First-principles data

Cu solute at the (11-24)[1-100] symmetrical tilt grain boundary in hcp Ru (energetically preferred interstitial position, 0.65 nm² of boundary area per solute atom) was studied in r2SCAN meta-GGA (remark: this method missed its lab check), where its segregation energy relative to a substitutional site in bulk Ru (negative = favorable segregation) equals -0.08 eV.